DFT results

Q: What does r²SCAN+rVV10 on rescaled rev-vdW-DF2 geometries give for substitutional Rh on a top-layer Si site of the Si/Ti-terminated C54 TiSi2(131) surface (unit cell with a < b < c) (remark: the same calculation in rev-vdW-DF2 missed its lab check on pure metals)?
A: The formation energy of substitutional Rh on the Si site (referenced to the elemental solids) is 0.51 eV and the energy of the impurity at this site relative to the same kind of site 4.6 Å deep (negative means more stable here) is -0.54 eV.

Q: What does BEEF-vdW on rescaled rev-vdW-DF2 geometries give for substitutional Sn replacing one Si atom at a depth of 4.5 Å beneath the Si-terminated hexagonal MoSi2(10-11) surface (remark: the same calculation in rev-vdW-DF2 missed its lab check on pure metals)?
A: The energy change on replacing one silicon atom with tin (source: solid α-tin, sink: solid silicon) is 2.20 eV.

Q: What does BEEF-vdW on rescaled rev-vdW-DF2 geometries give for Mo in place of one Ti atom 0.8 Å below the Si/Ti-terminated TiSi(210) surface (axes b < c < a) (remark: the same calculation in rev-vdW-DF2 missed its lab check on pure metals)?
A: The formation energy of substitutional Mo on the Ti site (referenced to the elemental solids) is 0.66 eV and the energy of the impurity at this site relative to the same kind of site 5.1 Å deep (negative means more stable here) is -0.19 eV.

Q: What does r²SCAN+rVV10 on rescaled rev-vdW-DF2 geometries give for substitutional Sc at a top-layer Ru site of Al/Ru-terminated RuAl(110) (remark: the same calculation in rev-vdW-DF2 missed its lab check on pure metals; the slab may have a lower magnetic state)?
A: The formation energy of substitutional Sc on the Ru site (referenced to the elemental solids) is -1.20 eV and the energy of the impurity at this site relative to the same kind of site 4.2 Å deep (negative means more stable here) is -1.57 eV.